With RPBE at r²SCAN's lattice, we obtain for P on Si's site next to interstitial N in 4H-SiC [P63mc] (4H polytype, charge 0, Cs symmetry) a bond length r(N–C) in the defect centre of 1.424 Å and a bond length r(P–N) in the defect centre of 1.582 Å.